Calculated properties

According to r2SCAN, Zn<sub>2</sub>Au<sub>4</sub>Ba<sub>3</sub> (#12) has an elastic constant C<sub>44</sub> of 14.0 GPa, an elastic constant C<sub>55</sub> of 16.1 GPa, an elastic constant C<sub>66</sub> of 14.4 GPa, an elastic constant C<sub>15</sub> of -6.2 GPa, an elastic constant C<sub>25</sub> of -9.1 GPa and an elastic constant C<sub>35</sub> of -7.2 GPa.

According to r2SCAN, Co<sub>5</sub>AgS<sub>8</sub> (#216) has an elastic constant C<sub>11</sub> of 166 GPa, an elastic constant C<sub>12</sub> of 82.6 GPa and an elastic constant C<sub>44</sub> of 45.2 GPa.